Calculated properties

- a-In-Ga-O (cation ratio In:Ga = 3:1), O atom (bonded to 4 In at 2.16 to 2.34 Å), quenched sample no. 4, free of defects: r²SCAN with semicore states (remark: such values missed their lab check; a learned potential made the glass; the sign means little, as η is near 1) ¹⁷O C_Q 1.58 MHz
- the gas-phase dissociative electron attachment e⁻ + MoO2Cl(OtBu) → MoO2(OtBu) + Cl⁻: r²SCAN-D4//ωB97X-D3(BJ) (remark: not checked against measurements) thermochemical threshold E$_{th}$(0 K) 0.91 eV